Simulation summary

We ran r²SCAN+rVV10 on the reaction MoCp2H2 → MoH(C5H5)2* + H* (MoCp2H2 = bis(cyclopentadienyl)dihydridomolybdenum) at a full inhibitor layer of aniline (bound by aniline → C6H6N* + ½ H2; 2.0 per nm²), less one molecule per cell, on clean W(110) (1.48 nm² of surface per supercell) (remark: an unconfirmed saddle) and found that its d_TS(Mo–H), reacting atoms is 2.27 Å and its d_TS(H–W), reacting atoms is 1.87 Å.